Simulation summary

crystal, space group, system, theory, remark, result
HfZrO4, Pc, "Sr on Hf's site next to Ti on Hf's site, polar orthorhombic phase, Hf and Zr in alternate (001) planes, charge -1, spin 1/2, about C1 symmetry, nucleus: Sr with 8 O at 2.33 to 3.02 Å, part of the defect, 2.33 Å from the atom with the most spin", r2SCAN on HSE06 geometries, "this charge is never the stable one; the sign means little, as η is near 1", C_Q(⁸⁷Sr) -34.5 MHz
HfO₂, "Pca2₁, #29", "strontium replacing hafnium (SrHf), charge -1, spin 1/2, about C1 symmetry, nucleus: Sr with 8 O at 2.32 to 3.04 Å, part of the defect, 2.33 Å from the atom with the most spin", r2SCAN on HSE06 geometries, this charge is never the stable one; the electron may be partly the host's own, C_Q(⁸⁷Sr) -57.6 MHz; Voronoi spin population of the atom 0.021 electrons
tetragonal SrTiO3, I4/mcm, "Mg on Ti's site next to a vacancy of O, charge +1, spin 1/2, on the O site with 4 Sr and 2 Ti at a mean 2.49 Å, about C1 symmetry, nucleus: Sr with 12 O at 2.63 to 2.93 Å, 2.89 Å from the atom with the most spin", HSE06, "this charge is never the stable one; some of the distortion may be the host's own; the sign means little, as η is near 1", C_Q(⁸⁷Sr) 21.6 MHz; η_EFG 0.92